DFT results

triclinic C22H10Cl4N2 [P-1, triclinic] by optB88-vdW → conduction-band effective mass 2.70 m_0
monoclinic O2BrF [Cc, monoclinic] by HSE06+D3 (remark: doubtful) → conduction-band effective mass 1.63 m_0
tetragonal ordered CdSe0.5Te0.5 [P-4m2, tetragonal], uniaxial [100] strain of +3% by r²SCAN+SOC → conduction-band effective mass 0.08 m_0
C22H24S2 [P-1], at 2 GPa by rVV10 → conduction-band effective mass 4.38 m_0
triclinic C32H30O8S2 [P-1, triclinic], at p = 1 GPa by DFT-LDA (remark: doubtful: the k-points may have missed a band edge, or a crossing of bands) → conduction-band effective mass 3.99 m_0
alpha-cristobalite germanium dioxide [P41212, tetragonal], uniaxial [110] strain of -2.4% by M11-L → conduction-band effective mass 0.46 m_0
triclinic Si2H7N3O2 [P-1, triclinic] by DFT-LDA → conduction-band effective mass 2.96 m_0
cubic K2CaPbI6 [Fm-3m, cubic] by HSE06 hybrid DFT → conduction-band effective mass 0.33 m_0
rhombohedral Cs2Rb2HgSb2 [R-3m, rhombohedral], biaxial ε∥ = +1%, (0001) plane by r2SCAN meta-GGA → conduction-band effective mass 0.29 m_0
monoclinic CoTeCl [P21/m, monoclinic] by rev-vdW-DF2 (remark: doubtful) → conduction-band effective mass 0.56 m_0
orthorhombic TiSSe [I212121, orthorhombic], +2% strain along [010], no Poisson relaxation by DFT (PBEsol) → conduction-band effective mass 1.32 m_0
trigonal LaLuCu2O4 [P-3m1, trigonal] by SCAN → conduction-band effective mass 0.78 m_0
orthorhombic LiTiNO [Pmmn, orthorhombic] by r²SCAN-L (remark: doubtful) → conduction-band effective mass 0.94 m_0
orthorhombic ordered Mg0.5Hg0.5S [Pmc21, orthorhombic] by AM05 → conduction-band effective mass 0.17 m_0
hexagonal yttrium oxide [P-3m1, trigonal], uniaxial [1-100] strain of -1.2% by r2SCAN meta-GGA → conduction-band effective mass 0.80 m_0
Zn2Ga2N2SO [Pm] by MS1 → conduction-band effective mass 0.14 m_0
brannerite-type ZnV2O6 [C2/m], -1.5% biaxial strain in the (010) plane by r2SCAN meta-GGA (remark: doubtful) → conduction-band effective mass 1.67 m_0
triclinic MgPb3TeS2Se [P1, triclinic] by HSE06 hybrid DFT → conduction-band effective mass 0.30 m_0
C2I4O2Pt2 [C2/c], -0.75% biaxial strain in the (001) plane by r2SCAN meta-GGA (remark: doubtful) → conduction-band effective mass 1.92 m_0
monoclinic C18H16S2 [P21/c, monoclinic], at p = 4.5 GPa by HSEsol (remark: doubtful) → conduction-band effective mass 2.26 m_0
3R-LaCuO2, biaxial ε∥ = +0.8%, (10-10) plane by r²SCAN+D4 → conduction-band effective mass 0.76 m_0
trigonal ordered In0.875Ga0.125Se0.5S0.5 [P3m1, trigonal], +1.5% strain along [0001], no Poisson relaxation by r²SCAN+D3(BJ) → conduction-band effective mass 0.20 m_0
trigonal ordered In0.25Ga0.375Al0.375As [P3m1, trigonal] by HSE06 hybrid DFT → conduction-band effective mass 0.09 m_0
Al2Te2ClBr [Cm] by r²SCAN+rVV10+SOC → conduction-band effective mass 0.35 m_0
rhombohedral CoRhH6 [R-3, rhombohedral] by r2SCAN meta-GGA (remark: doubtful) → conduction-band effective mass 0.76 m_0
monoclinic FrAgSnCl2F4 [C2, monoclinic], biaxial ε∥ = +1.6%, (001) plane by r²SCAN+rVV10 → conduction-band effective mass 0.58 m_0
trigonal ordered Ga2.5Al0.5BN4 [P3m1, trigonal], at p = 12 GPa by r2SCAN meta-GGA → conduction-band effective mass 0.35 m_0
orthorhombic benzene (C6H6), biaxial ε∥ = +0.75%, (010) plane by r²SCAN+D3(BJ) → conduction-band effective mass 1.72 m_0
Rb5AgO2S [P4/mmm] by r2SCAN meta-GGA → conduction-band effective mass 0.62 m_0
trigonal SnZnSSe [P3m1, trigonal], biaxial ε∥ = +2%, (0001) plane by r²SCAN+rVV10 (remark: doubtful) → conduction-band effective mass 0.16 m_0
tetragonal AgZnVO4 [I-4, tetragonal] by MS-B86bl → conduction-band effective mass 1.43 m_0
GeP2O6F2 [P-3] by rev-vdW-DF2 → conduction-band effective mass 0.77 m_0